DFT results

We ran ωB97M-V/SMD//B3LYP-D4 on the third transition state in the aqueous cleavage of the In-O bond of In(OH)2(H2O)-OIn(OH)2(H2O) (a cluster model of In2O3) by H2O2 (keeping its O-O bond) (3 further explicit waters, etchant at 1 mol/L, a path on which the metal first binds the new group; at this point: In-O breaks) and found that its In-O Wiberg bond order (bond to the leaving group) is 0.08, its charge of the central In in Knizia's intrinsic atomic orbital scheme is 1.59 e and its IAO-derived partial atomic charge on the O being displaced is -0.92 e.